At the DFT (LDA) level, Bi at the Si position in B27 TiSi (25% Bi) shows an a of 6.788 Å, a unit-cell parameter b of 3.699 Å, a c lattice constant of 5.092 Å, an average of the 9 shortest interatomic distances from the doping site of 2.798 Å and a relative variation of the volume per atom of 12.47 %.
Experiment gives undoped MgTiO3 (geikielite, R-3) a band gap of 3.7 eV. According to DFT-HSE06, a neutral O vacancy (5-fold site) in MgTiO3 (C2/m) (30-atom cell) has a calculated widest DOS gap near the Fermi level E$_{F}$ of 2.913 eV and a calculated electronic gap between occupied and empty levels of 1.425 eV.
According to r²SCAN+D3(BJ), a neutral Nb vacancy in NbTiS4 (P-6m2) (24-atom cell) has a mean outward NN displacement Δr around the defect of 0.074 Å and a maximum host-atom displacement of 0.088 Å.
According to MS2, monoclinic Pb$_{2}$GeSi$_{3}$C$_{3}$Sn$_{3}$ (Cm, no. 8) (remark: doubtful: it includes the strain energy of another functional's geometry) has a formation energy of 0.6 eV atom⁻¹.
Measurements on TiC (Fm-3m) find a mean surface energy of 1.19 J/m² (face). According to DFT-PBE, the (110) surface of zincblende TiC (F$\bar{4}$3m, no. 216) (10.0 Å film) (remark: doubtful: it includes the strain energy of another functional's geometry) has a specific surface energy of 1.9 J/m2.
When ZnSb2O6 (P42/mnm) is measured, a = 4.67, c = 9.26 Å (trirutile) and the density is 6.64 g/cm³ (ordonezite). At the DFT-PBEsol level, ZnSb2O6 (P42/mnm) shows an a of 4.697 Å, a c lattice constant of 9.350 Å, a mass per unit volume of 6.518 g/cm³, a mean nearest-neighbour distance of 2.006 Å and a minimum atomic pair distance r$_{min}$ of 1.995 Å.
In experiments on Si3N4 (amorphous), the electron affinity is 2.1 eV. At the PBE0@PBE level, the (0001) surface of β-Si$_{3}$N$_{4}$ (5.9 Å film) shows an electron affinity χ of 3.1 eV.
According to DFT-PBEsol, orthorhombic ordered In$_{0.75}$Ga$_{0.25}$P$_{0.75}$As$_{0.25}$ (Pmm2, no. 25) has an a of 4.106 Å, a unit-cell parameter b of 8.243 Å and a c lattice constant of 5.814 Å.
According to HSE06@PBE, Al at the Ga position (site 3 of 5) in trigonal InGa$_{5}$P$_{6}$ (P3m1, no. 156) (1 in 15) has a calculated widest DOS gap near the Fermi level E$_{F}$ of 1.729 eV and a calculated electronic gap between occupied and empty levels of 1.729 eV.
According to PBE+D3(BJ), monoclinic YCl$_{3}$ (C2/m, no. 12) has an orientationally averaged effective hole mass (harmonic average) of 1.490 mₑ.
According to DFT-r2SCAN, the (010) surface of orthorhombic HfZrNbN$_{3}$ (Imm2, no. 44) (9.0 Å film) has a calculated electronic band gap of 0.0 eV.
According to DFT (LDA), tetragonal Ni$_{4}$AgCuSn$_{2}$ (P4/mmm, no. 123) has an electronic DOS in a window of about ±0.4 eV centered on the Fermi energy of 0.582 states/eV per atom.
According to MACE-MPA-0 (machine-learned potential), a neutral Fe-on-Co antisite (14-fold site) in tetragonal Fe$_{2}$Co$_{3}$ (I4/mmm, no. 139) (25-atom cell, Fe-rich) has a defect formation energy of -0.2 eV.
At the DFT-PBE level, a neutral vacancy on the P sublattice in tetragonal LiFeP (P4/nmm, no. 129) (24-atom cell) shows a mean outward NN displacement Δr around the defect of -0.130 Å and a maximum host-atom displacement of 0.130 Å.
At the DFT-PBE level, the (110) surface of tetragonal ordered Hf$_{0.5}$Zr$_{0.5}$O$_{2}$ (I4$_{1}$/a, no. 88) (7.2 Å film) shows a valence band maximum below the vacuum level of 5.9 eV.
According to DFT-PBEsol, orthorhombic ordered GaSbSe$_{0.5}$S$_{0.5}$Te$_{2}$ (Imm2, no. 44) has a volume of 26 Å3/atom.
At the DFT-r2SCAN level, the (100) surface of MnP-type WP (Pnma) (11.4 Å film) shows an electronic DOS in a window of about ±0.2 eV centered on the Fermi energy of 0.430 states/eV per atom.
At the MACE-MPA-0+D3(BJ) (machine-learned potential) level, SrPbTi2O6 (I-42m) shows a max. Γ phonon freq. (computed cell) of 795.9 cm^-1.
According to DFT-PBEsol, the (100) surface of monoclinic ordered Hf$_{0.5}$Ti$_{0.5}$O$_{2}$ (C2, no. 5) (9.7 Å film) has a mean nearest-neighbour distance of 1.882 Å, a height difference between the highest and lowest nuclei in the film of 9.123 Å and a minimum atomic pair distance r$_{min}$ of 1.790 Å.
At the DFT-PBE level, Nb at the W position (site 1 of 3) in tetragonal ordered W$_{0.75}$Mo$_{0.25}$O$_{3}$ (P4, no. 75) (1 in 6) (remark: doubtful) shows a total magnetic moment per cell of 0.000 μ_B and a max. atomic spin moment m$_{s}$ of 0.000 μ_B.
At the PBE+D3(BJ) level, a nanosheet of rhombohedral ordered AlSe$_{0.5}$S$_{0.5}$ (R3m, no. 160) (3 layers) (remark: doubtful) shows an electron affinity χ of 4.3 eV.
According to DFT-PBEsol, a neutral Se-on-Mn antisite in rhombohedral ordered MnTe$_{0.5}$Se$_{0.5}$ (R$\bar{3}$m, no. 166) (28-atom cell) (remark: doubtful: the moment doesn't fit the electron count, so bands are partly filled on this k-mesh) has a total magnetic moment per cell of 1.695 μ_B and a max. atomic spin moment m$_{s}$ of 3.805 μ_B.
According to r²SCAN+SOC, the (110) surface of alpha-ThSi$_{2}$ (7.2 Å film) has an electronic DOS in a window of about ±0.2 eV centered on the Fermi energy of 0.477 states/eV per atom.
At the rev-vdW-DF2 level, a nanosheet of rhombohedral SnSb$_{2}$Se$_{2}$Te$_{2}$ (R3m, no. 160) (2 layers) shows a mean nearest-neighbour distance of 2.945 Å, a thickness between the outermost atoms of 24.79 Å and an average interlayer distance d of 13.79 Å.